First-principles data

gaseous AlMe2(CH2Ph), name: (benzyl)dimethylaluminium | ωB97X-D3(BJ) | shortest Al-C distance (center to ligand) 1.953 Å | longest Al-C distance (center to ligand) 1.970 Å | smallest C-Al-C angle 119 degrees | largest C-Al-C angle 121 degrees
gaseous AlMe(CF3), name: methyl(trifluoromethyl)aluminium | ωB97X-D3(BJ) | shortest Al-C distance (center to ligand) 1.956 Å | longest Al-C distance (center to ligand) 2.052 Å | C-Al-C angle 112 degrees
gaseous AlMe2(hfac)⁺, doublet, cation of: (hexafluoroacetylacetonato)dimethylaluminium | ωB97X-D3(BJ) | shortest Al-C distance (center to ligand) 1.927 Å | longest Al-C distance (center to ligand) 2.212 Å | Al-O distance (center to ligand) 1.788 Å | C-Al-C angle 101 degrees | smallest C-Al-O angle 104 degrees | largest C-Al-O angle 125 degrees
gaseous AlMe2(CH2SiMe3) | PBE0-D3(BJ) | shortest Al-C distance (centre to ligand) 1.951 Å | longest Al-C distance (centre to ligand) 1.958 Å | intrinsic atomic orbital charge on the central Al 1.15 e | Bader charge on the central Al 2.30 e
gaseous AlMe2(CF3)⁺, doublet, cation of: dimethyl(trifluoromethyl)aluminium | ωB97X-D3(BJ) | shortest Al-C distance (center to ligand) 1.910 Å | longest Al-C distance (center to ligand) 2.634 Å | smallest C-Al-C angle 97 degrees | largest C-Al-C angle 165 degrees
gaseous AlMe(iPr)⁺, singlet, cation of: isopropyl(methyl)aluminium | ωB97X-D3(BJ) | shortest Al-C distance (center to ligand) 1.907 Å | longest Al-C distance (center to ligand) 1.930 Å | C-Al-C angle 179 degrees
gaseous AlMe2(nBu) | PBE0-D3(BJ) | shortest Al-C distance (centre to ligand) 1.962 Å | longest Al-C distance (centre to ligand) 1.970 Å | intrinsic atomic orbital charge on the central Al 1.12 e | Bader charge on the central Al 2.30 e
gaseous Al(C2H5)2(MeCp) | PBE0-D3(BJ) | shortest Al-C distance (centre to ligand) 1.980 Å | longest Al-C distance (centre to ligand) 2.331 Å | intrinsic atomic orbital charge on the central Al 1.12 e | Bader charge on the central Al 2.31 e
gaseous Al(MeCp)Me, name: methyl(methylcyclopentadienyl)aluminium | ωB97X-D3(BJ) | shortest Al-C distance (center to ligand) 1.996 Å | longest Al-C distance (center to ligand) 2.390 Å | C-Al-MeCp angle 130 degrees
gaseous Al(C2H5)2(CH3) | PBE0-D3(BJ) | shortest Al-C distance (centre to ligand) 1.959 Å | longest Al-C distance (centre to ligand) 1.965 Å | intrinsic atomic orbital charge on the central Al 1.15 e | Bader charge on the central Al 2.28 e
gaseous Al(allyl)3⁻, doublet, rearranged, anion of: tris(allyl)aluminium | ωB97X-D3(BJ) | shortest Al-C distance 2.019 Å
gaseous AlCpMe2⁺, doublet, cation of: (cyclopentadienyl)dimethylaluminium | ωB97X-D3(BJ) | shortest Al-C distance (center to ligand) 1.950 Å | longest Al-C distance (center to ligand) 2.261 Å | C-Al-C angle 93 degrees | smallest C-Al-Cp angle 123 degrees | largest C-Al-Cp angle 144 degrees
gaseous Al(EtCp)Me⁻, singlet, rearranged, anion of: (ethylcyclopentadienyl)(methyl)aluminium | ωB97X-D3(BJ) | shortest Al-C distance 2.062 Å
gaseous Al(dmp)3, dmp: 3-dimethylaminopropyl | PBE0-D3(BJ) | shortest Al-C distance (centre to ligand) 2.009 Å | longest Al-C distance (centre to ligand) 2.018 Å | shortest Al-N distance (centre to ligand) 2.270 Å | longest Al-N distance (centre to ligand) 4.764 Å | intrinsic atomic orbital charge on the central Al 0.91 e | Bader charge on the central Al 2.35 e
gaseous AlMe2(CF3), name: dimethyl(trifluoromethyl)aluminium | ωB97X-D3(BJ) | shortest Al-C distance (center to ligand) 1.939 Å | longest Al-C distance (center to ligand) 2.030 Å | smallest C-Al-C angle 116 degrees | largest C-Al-C angle 128 degrees
gaseous AlMe3(CO), name: carbonyltrimethylaluminium | ωB97X-D3(BJ) | shortest Al-C distance (center to ligand) 1.968 Å | longest Al-C distance (center to ligand) 2.298 Å | smallest C-Al-C angle 96 degrees | largest C-Al-C angle 119 degrees